rev-vdW-DF2 predicts that the Sn<sub>2</sub>CuPdLa(100) surface (space group P4/nmm) (film thickness 9.0 Å) (remark: doubtful: it includes the strain energy of another functional's geometry) has a surface energy of 1.02 J/m².
PBEsol+DMFT predicts that FeZr<sub>6</sub>As<sub>2</sub> (space group P-62m) has a largest persistent d-electron local moment in the paramagnet of 0.342 Bohr magnetons and a maximum short-time (τ = 0) d-shell moment of 1.793 Bohr magnetons.
PBEsol gives neutral antisite Pd on the Y sublattice (Pd<sub>Y</sub>) in Pd<sub>6</sub>Y<sub>2</sub>B (space group Fm-3m) (36-atom host supercell, chemical potentials taken from the elemental phases) a defect formation energy of 2.20 eV.
HSE06 gives I substituting for Te in Nb5Te (space group C2/m) (1 in 4) an average DOS within approximately ±0.4 eV of the Fermi level of 0.533 states/eV per atom.
HSE03 gives the Tl<sub>2</sub>PdF<sub>6</sub>(110) surface (space group Fm-3m) (film thickness 12.1 Å) an ionisation energy of 8.32 eV.
AM05 gives Mg<sub>2</sub>HgS<sub>2</sub>Se (space group P3m1) a calculated band gap of 0.87 eV.
optPBE-vdW predicts that a vanadium atom occupying a Ta lattice site (next to 12 Co) in Co<sub>8</sub>RhTa<sub>3</sub> (space group P2/m) (1 out of 6) (remark: doubtful: it includes the strain energy of another functional's geometry) has a ΔE<sub>sub</sub> of 0.48 eV.
optPBE-vdW predicts that a Zr atom occupying a Ta lattice site (Zr<sub>Ta</sub>) in WTaGe (space group P31m) (1 out of 9) has an average DOS within approximately ±0.4 eV of the Fermi level of 0.474 states/eV per atom.
MACE-MPA-0 (machine-learned potential) predicts that Ni<sub>2</sub>Cu<sub>2</sub>Fe<sub>2</sub>Pd (space group P-1) has a bulk modulus B of 160 GPa.
vdW-DF3-opt2 gives wurtzite InAs (space group P6<sub>3</sub>mc) an E<sub>form</sub> of -0.22 eV per atom. Experimentally, InAs (F-43m) has a formation enthalpy of -58.6 kJ/mol (298 K).
r2SCAN gives Zn<sub>2</sub>HgCdMg<sub>2</sub>Te<sub>6</sub> (space group C2) a CBM effective mass of 0.12 mₑ.
LDA predicts that the Pd<sub>2</sub>MgSb(110) surface (space group Fm-3m) (film thickness 4.6 Å) has an average DOS within approximately ±0.2 eV of the Fermi level of 0.432 states/eV per atom.